DFT results

At the ωB97M-V/SMD//B3LYP-D4 level, the aqueous cleavage of the Ga-O bond of Ga(OH)2(H2O)-OZn(OH)(H2O)2 (a cluster model of an oxide of In, Ga, Zn or Sn, such as IGZO or ITO) by F⁻ (extra explicit waters: 3, etchant: 1 M, path: new group binds to the metal first) (remark: this method missed its lab check; the metal has fewer neighbors than in many solids, so may react far more easily than its film; the metal may hold too few waters; ωB97M-V's barriers on metals are below measured ones; forms with a further bridge, which can be much lower, were left out) shows an effective activation Gibbs energy at 25 °C (maximum rise above the lowest preceding minimum, reactants included) of 27.8 kJ mol⁻¹ and a common logarithm of the transition-state theory (TST) rate per bond per second in 1 molar etchant at 25 °C of 7.9.
According to ωB97M-V/SMD//B3LYP-D4, the aqueous cleavage of the Si-O bond of SiH2(OSiH3)-OSiH3 (a cluster model of hydrogen silsesquioxane) by water (helped by H3PO4) (3 further explicit waters, etchant at 1 mol/L, an alternative to the lowest path found, direct path with no adduct) (remark: this method missed its lab check) has an effective activation Gibbs energy at 25 °C (maximum rise above the lowest preceding minimum, reactants included) of 87.9 kJ mol⁻¹.
At the LC-ωPBE-D3(BJ)/SMD//B3LYP-D4 level, the aqueous cleavage of the Sn-O bond of Sn(OH)3-OIn(OH)2(H2O) (a cluster model of an oxide of In, Ga, Zn or Sn, such as IGZO or ITO) by H3PO4 (extra explicit waters: 3, etchant: 1 M, path: new group binds to the metal first) (remark: this method missed its lab check; the metal has fewer neighbors than in many solids, so may react far more easily than its film; the metal may hold too few waters; ωB97M-V's barriers on metals are below measured ones; forms with a further bridge, which can be much lower, were left out) shows an effective activation Gibbs energy at 25 °C (maximum rise above the lowest preceding minimum, reactants included) of 71.2 kJ mol⁻¹ and a common logarithm of the transition-state theory (TST) rate per bond per second in 1 molar etchant at 25 °C of 0.3.
According to ωB97M-V/C-PCM//B3LYP-D4, Ga–O bond cleavage in Ga(OH)2(H2O)-OGa(OH)2(H2O) (Ga2O3 cluster model) by HO2⁻ in aqueous solution with the anion's O–O bond left intact (explicit solvation by 3 extra H2O, etchant conc. 1 M, alternate mechanism to the lowest found, via initial addition of the new ligand to the metal) (remark: this method missed its lab check; the metal has fewer neighbors than in many solids, so may react far more easily than its film; the metal may hold too few waters; ωB97M-V's barriers on metals are below measured ones; forms with a further bridge, which can be much lower, were left out) has an effective activation Gibbs energy at 25 °C (maximum rise above the lowest preceding minimum, reactants included) of 50.3 kJ mol⁻¹.
According to LC-ωPBE-D3(BJ)/SMD//B3LYP-D4, the aqueous cleavage of the Si-Si bond of Si(OH)F2-SiH3 (a cluster model of silicon) by F⁻ (3 further explicit waters, etchant at 1 mol/L, associative path) (remark: this method missed its lab check) has an effective activation Gibbs energy at 25 °C (maximum rise above the lowest preceding minimum, reactants included) of 91.0 kJ mol⁻¹ and a common logarithm of the transition-state theory (TST) rate per bond per second in 1 molar etchant at 25 °C of -3.1.
At the r2SCAN-D4/SMD//B3LYP-D4 level, the aqueous oxidation of the Ga-Sb bond of Ga(OH)2(H2O)-SbH2 (a cluster model of GaSb) by H2O2 (3 further explicit waters, etchant at 1 mol/L, multistep oxidation) (remark: this method missed its lab check; B3LYP-D4 and ωB97M-V disagree, so the saddle may be misplaced; the metal has fewer neighbors than in many solids, so may react far more easily than its film; the metal may hold too few waters; ωB97M-V's barriers on metals are below measured ones) shows an effective activation Gibbs energy at 25 °C (maximum rise above the lowest preceding minimum, reactants included) of 60.0 kJ mol⁻¹ and a common logarithm of the transition-state theory (TST) rate per bond per second in 1 molar etchant at 25 °C of 2.3.
At the r2SCAN-D4/SMD//B3LYP-D4 level, hydrolytic Ta–N bond cleavage with H3O⁺ in acidic aqueous solution (oxidised tantalum nitride surface modelled as a TaO(OH)2-NHTaO(OH)2 cluster) (hydrolytic pathway, 1 M etchant, 3 added explicit waters) (remark: this method missed its lab check; the metal has fewer neighbors than in many solids, so may react far more easily than its film; the metal may hold too few waters; ωB97M-V's barriers on metals are below measured ones; forms with a further bridge, which can be much lower, were left out) shows an effective activation Gibbs energy at 25 °C (maximum rise above the lowest preceding minimum, reactants included) of 40.0 kJ mol⁻¹ and a common logarithm of the transition-state theory (TST) rate per bond per second in 1 molar etchant at 25 °C of 5.8.
At the DLPNO-CCSD(T)/CBS//B3LYP-D4 plus ωB97M-V/SMD solvation level, the aqueous oxidation of the Si-B bond of SiH2(OH)-BH3⁻ (a cluster model of boron-doped silicon) by H2O2 (single-step oxidation in 1 M etchant, 3 extra water molecules treated explicitly) (remark: this method missed its lab check; B3LYP-D4 and ωB97M-V disagree, so the saddle may be misplaced) shows an effective activation Gibbs energy at 25 °C (maximum rise above the lowest preceding minimum, reactants included) of 124.1 kJ mol⁻¹ and a common logarithm of the transition-state theory (TST) rate per bond per second in 1 molar etchant at 25 °C of -8.9.
At the DLPNO-CCSD(T)/CBS//B3LYP-D4 plus ωB97M-V/SMD solvation level, OH⁻-mediated B–N bond scission in the SiBN model cluster B(OH)2-NHSiH3 in water (explicit solvation by 3 further H2O, 1 mol dm⁻³ etchant, by an associative mechanism) (remark: this method missed its lab check) shows an effective activation Gibbs energy at 25 °C (maximum rise above the lowest preceding minimum, reactants included) of 64.5 kJ mol⁻¹ and a common logarithm of the transition-state theory (TST) rate per bond per second in 1 molar etchant at 25 °C of 1.5.
According to PBE0-D3(BJ)/SMD//B3LYP-D4, the aqueous cleavage of the Si-O bond of SiF2-O in the ring SiF2O(SiH2O)3 (a cluster model of SiO2) by water (3 further explicit waters, in pure water, an alternative to the lowest path found, associative path) (remark: this method missed its lab check) has an effective activation Gibbs energy at 25 °C (maximum rise above the lowest preceding minimum, reactants included) of 47.5 kJ mol⁻¹.
At the LC-ωPBE-D3(BJ)/SMD//B3LYP-D4 level, the aqueous cleavage of the Zr-O bond of Zr(OH)3-OZr(OH)3 (a cluster model of ZrO2) by HCl (3 further explicit waters, etchant at 1 mol/L, its parts already together, a path on which the metal first binds the new group) (remark: this method missed its lab check; the metal has fewer neighbors than in many solids, so may react far more easily than its film; the metal may hold too few waters; ωB97M-V's barriers on metals are below measured ones; forms with a further bridge, which can be much lower, were left out) shows an effective activation Gibbs energy at 25 °C (maximum rise above the lowest preceding minimum, reactants included) of 48.6 kJ mol⁻¹ and a log10 of the per-bond transition state theory rate in s⁻¹ at 25 °C with 1 M preformed etchant complex of 4.3.
According to ωB97M-V/C-PCM//B3LYP-D4, the aqueous cleavage of the Si-O bond of Si(OH)F2-OSiH3 (a cluster model of SiO2) by HF2⁻ (4 further explicit waters, etchant at 1 mol/L, associative path) (remark: this method missed its lab check) has an overall free-energy barrier ΔG‡ (25 °C, largest climb from the reactants or any earlier minimum, even an off-pathway one) of 31.1 kJ mol⁻¹ and a common logarithm of the transition-state theory (TST) rate per bond per second in 1 molar etchant at 25 °C of 7.3.